According to rVV10, NiCoSi in Pnma has an E_form of -0.4 eV/atom. According to LDA, Li5InN2Te in P4/mmm has an E_form of -0.5 eV/atom. According to GGA-PBE, LaHfN2 in P4/mmm (remark: doubtful: it includes the strain energy of another functional's geometry) has an E_form of -1.2 eV/atom. According to MACE-MPA-0 (machine-learned potential), HfMo2N3 in P-6m2 has an E_form of -0.7 eV/atom. At the r²SCAN level, TaNbVN3 in P-6m2 (P-6m2-type order, 14% pairs of dissimilar atoms) (remark: doubtful: it includes the strain energy of another functional's geometry) shows an E_form of -1.3 eV/atom. According to MACE-MPA-0 (machine-learned potential), WMn in R-3m (remark: not the ground state) has an E_form of 0.3 eV/atom. According to LDA, SnO in Pmn21 (remark: doubtful: it includes the strain energy of another functional's geometry) has an E_form of -1.4 eV/atom. In experiments on SnO (tetragonal, P4/nmm), the formation enthalpy is -286 kJ/mol. According to GGA-PBE, HgZnSe2 in P3m1 has an E_form of -0.4 eV/atom. At the r²SCAN level, ScYAl2O6 in P-3m1 shows an E_form of -3.6 eV/atom. At the MACE-MPA-0 (machine-learned potential) level, magnesium hafnate in R3m shows an E_form of -3.0 eV/atom. At the rev-vdW-DF2 level, HfPtSe4 in P2/m shows an E_form of -0.8 eV/atom. According to PBE+D3(BJ), P2OTe2 in P4/nmm has an E_form of 0.0 eV/atom. According to LDA, LuAP in R-3 has an E_form of -3.6 eV/atom. At the GGA-PBE level, MoTiN in Pmn21 shows an E_form of -0.9 eV/atom. At the LDA level, RuPdNi2Si4 in Pm shows an E_form of -0.6 eV/atom. According to LDA, Y2BAlN4 in Pmm2 has an E_form of -1.2 eV/atom. According to LAK, CdSnS2 in I4/mcm (remark: doubtful: it includes the strain energy of another functional's geometry) has an E_form of -0.2 eV/atom. According to PBE+U, Mg3NiSi4O12 in C2 has an E_form of -3.0 eV/atom. At the GGA-PBE level, Hf2ZrC2N in P-3m1 (remark: doubtful: it includes the strain energy of another functional's geometry) shows an E_form of -1.3 eV/atom. At the SevenNet-l3i5 (machine-learned potential) level, Na2Mn2CS in P4mm (remark: doubtful: it relaxed to a cell whose proportions differ from the given one's by over 8%) shows an E_form of -0.3 eV/atom. According to GGA-PBEsol, AgAu2Sn in Pmm2 has an E_form of -0.1 eV/atom. At the MACE-MPA-0 (machine-learned potential) level, HgZnSSe in P3m1 shows an E_form of -0.4 eV/atom. According to GGA-PBE, Ti3Mn2Al2B3 in R-3m has an E_form of -0.3 eV/atom. According to SevenNet-0 (machine-learned potential), Rh6PbGe in P-6m2 has an E_form of -0.1 eV/atom.